Simulation summary

Q: What does DFT-PBEsol give for ordered In0.2Ga0.8P0.6As0.4 in R3m, rhombohedral (+1% strain applied along the [11-20] axis)?
A: The min. optical phonon freq. at Γ (imag. as negative) is 42.20 cm-1.

Task: estimate the r2SCAN+D3(BJ) result for A-type Y2O3 in P-3m1 (+1.8% shear strain between [0001] and [11-20]).
Answer: min. optical phonon freq. at Γ (imag. as negative) 142.3 cm-1, ε∞ (isotropic average) 4.119 and orientationally averaged refractive index in the long-wavelength limit 2.030
Experimentally, unstrained Y2O3 (Ia-3) has an electronic permittivity of 3.64 and a refractive index of 1.92 (mean index).

Task: estimate the DFT-r2SCAN result for CoGeZr2 in P21/m, monoclinic.
Answer: min. optical phonon freq. at Γ (imag. as negative) 92.87 cm-1

Task: estimate the r2SCAN+D3(BJ) result for Cl5Cs2OTa in I4mm, tetragonal.
Answer: min. optical phonon freq. at Γ (imag. as negative) 22.14 cm-1, ε∞ (isotropic average) 2.824, orientationally averaged refractive index in the long-wavelength limit 1.680 and birefringence (ne − no) -0.050

Task: estimate the DFT-PBEsol result for In3AlN3As in Cm.
Answer: min. optical phonon freq. at Γ (imag. as negative) 87.83 cm-1

Q: What does DFT-PBEsol give for WC-type tantalum(IV) carbide?
A: The min. optical phonon freq. at Γ (imag. as negative) is 506.6 cm-1.

Task: estimate the DFT-PBEsol result for H2Li2OS in Pmn21, orthorhombic.
Answer: min. optical phonon freq. at Γ (imag. as negative) 99.15 cm-1

Task: estimate the optB88-vdW result for TiSe2 in P63mc.
Answer: min. optical phonon freq. at Γ (imag. as negative) 27.31 cm-1

Task: estimate the DFT-PBEsol result for Ba2SeH2 in P-3m1 (at 8 GPa).
Answer: min. optical phonon freq. at Γ (imag. as negative) 83.84 cm-1, ε∞ (isotropic average) 5.340, orientationally averaged refractive index in the long-wavelength limit 2.311 and birefringence (ne − no) -0.013

Task: estimate the PET-OMAD-S (machine-learned potential) result for Pd2CuSn4 in R-3m (at 1 GPa).
Answer: min. optical phonon freq. at Γ (imag. as negative) 59.88 cm-1

Task: estimate the r2SCAN+D4 result for AgF2Li in P63/mmc, hexagonal.
Answer: min. optical phonon freq. at Γ (imag. as negative) 44.12 cm-1, ε∞ (isotropic average) 3.171, orientationally averaged refractive index in the long-wavelength limit 1.781 and birefringence (ne − no) -0.096

Task: estimate the DFT-PBEsol result for AgIn2Nb in P4/mmm, tetragonal.
Answer: min. optical phonon freq. at Γ (imag. as negative) 104.2 cm-1, phonon-induced electrical resistivity parallel to the basal plane at 300 K 11.01 μΩ cm, 300 K lattice-scattering resistivity along c 9.681 μΩ cm, electron-phonon coupling strength λ 0.150 and electron mean free path (EMFP) at 300 K 21.74 nm

Task: estimate the PET-MAD-S 1.6 (machine-learned potential) result for CoMo4Nb in Cmm2, orthorhombic.
Answer: min. optical phonon freq. at Γ (imag. as negative) 49.55 cm-1

Task: estimate the DFT-PBEsol result for F6MoNaTl2 in Fm-3m, cubic (ε_biax = +2% in the (111) plane, all other strains zero).
Answer: min. optical phonon freq. at Γ (imag. as negative) -45.03 cm-1

Q: What does DFT-HSE06 give for Cu2NiSn4 in C2/m, monoclinic?
A: The min. optical phonon freq. at Γ (imag. as negative) is 72.71 cm-1.

Task: estimate the DFT-PBEsol result for C15 Cr2Zr.
Answer: min. optical phonon freq. at Γ (imag. as negative) 189.4 cm-1

Task: estimate the DFT-PBEsol result for ordered In0.5Ga0.5P0.25Sb0.75 in R3m, rhombohedral.
Answer: min. optical phonon freq. at Γ (imag. as negative) 29.51 cm-1

Task: estimate the DFT-PBEsol result for BPd in Cmcm, orthorhombic.
Answer: min. optical phonon freq. at Γ (imag. as negative) 165.2 cm-1

Task: estimate the DFT-HSE06 result for ordered AuAlS0.5Se1.5 in C2, monoclinic.
Answer: min. optical phonon freq. at Γ (imag. as negative) 37.61 cm-1

Task: estimate the rVV10 result for Te2Zr3 in I4/mmm, tetragonal.
Answer: min. optical phonon freq. at Γ (imag. as negative) 59.86 cm-1

Task: estimate the DFT-r2SCAN result for AgAsIn2S2 in I-4m2, tetragonal (pressure: 1 GPa).
Answer: min. optical phonon freq. at Γ (imag. as negative) 34.89 cm-1

Task: estimate the SevenNet-l3i5 (machine-learned potential) result for MnNi4Pt in Cmmm, orthorhombic (-1.5% strain applied along the [100] axis).
Answer: min. optical phonon freq. at Γ (imag. as negative) 115.2 cm-1

Q: What does DFT (LDA) give for AlGaNP in P3m1, trigonal (-2.25% strain applied along the [11-20] axis)?
A: The min. optical phonon freq. at Γ (imag. as negative) is 66.87 cm-1.

Q: What does DFT-PBEsol give for LaMg4Zn3 in P4/mmm, tetragonal?
A: The min. optical phonon freq. at Γ (imag. as negative) is 70.21 cm-1.